Calculations on a neutral In-on-Sc antisite defect (In_Sc) (12-fold site) in Sc3InO2 [Pmmn] (calculated in a cell of 24 atoms) with r2SCAN+rVV10 yield a density of electronic states g(E) within roughly 0.4 eV on either side of the Fermi level of 0.287 states/eV per atom. With r2SCAN meta-GGA, we obtain for neutral interstitial C (C_i) in Hf3C2Sb [P63/mmc] (calculated in a cell of 36 atoms) a density of electronic states g(E) within roughly 0.4 eV on either side of the Fermi level of 0.293 states/eV per atom. Calculations on Pd2Cu3Ga8 [Cmmm] with r2SCAN meta-GGA yield a density of electronic states g(E) within roughly 0.4 eV on either side of the Fermi level of 0.298 states/eV per atom. Calculations on Ca6Mg3Cu10Au2Ga9 [P2] (far pair) with r2SCAN+SOC yield a density of electronic states g(E) within roughly 0.4 eV on either side of the Fermi level of 0.430 states/eV per atom. With OFR2, we obtain for a neutral missing C atom (V_C) (site 2 of 5) in TiMo2Si2C5 [P3m1] (calculated in a cell of 40 atoms) a density of electronic states g(E) within roughly 0.4 eV on either side of the Fermi level of 0.481 states/eV per atom. Calculations on Ba2Mg4In3Ga [P-4m2] with r2SCAN+SOC yield a density of electronic states g(E) within roughly 0.4 eV on either side of the Fermi level of 0.589 states/eV per atom. With N12, we obtain for Y6C2N [C2/m] a density of electronic states g(E) within roughly 0.4 eV on either side of the Fermi level of 0.797 states/eV per atom. Calculations on SrCu2Al3 [Cmcm] with HSE06 hybrid DFT yield a density of electronic states g(E) within roughly 0.4 eV on either side of the Fermi level of 0.179 states/eV per atom. Calculations on an Au-for-Ti substitution (Au_Ti) in NiAs-type TiS (on 1 of 18 sublattice sites) with r2SCAN meta-GGA yield a density of electronic states g(E) within roughly 0.4 eV on either side of the Fermi level of 0.657 states/eV per atom. With HSE06 hybrid DFT, we obtain for a Nb-for-Mo substitution (Nb_Mo) (site 2 of 2) in Mo2AlC [R3m] (on 1 of 14 sublattice sites) a density of electronic states g(E) within roughly 0.4 eV on either side of the Fermi level of 0.398 states/eV per atom. With DFT (PBEsol), we obtain for a Zr-for-vanadium substitution (Zr_V) (next to 4 Al, 1 Mn and 9 V) in V4MnAl [P4/mmm] (on 1 of 16 sublattice sites) a density of electronic states g(E) within roughly 0.4 eV on either side of the Fermi level of 1.041 states/eV per atom. With r2SCAN meta-GGA, we obtain for a Ni-for-Cu substitution (Ni_Cu) in MgYCu4 [F-43m] (on 1 of 16 sublattice sites) a density of electronic states g(E) within roughly 0.4 eV on either side of the Fermi level of 0.476 states/eV per atom.